Simulation summary

We ran DFT-r2SCAN on Sc4HgF2 (P-3m1) and found that its D_calc is 5.08 g/cm^3, its energy above the lowest-energy combination of other phases is 185 meV/atom, its E_coh is 4.24 eV atom⁻¹ and its DOS at the Fermi level is 0.34 per eV per atom.
We ran DFT-PBE on HfTi2Mo2 (#166) and found that its shear modulus is 57 GPa and its Young's modulus (Y) is 152 GPa.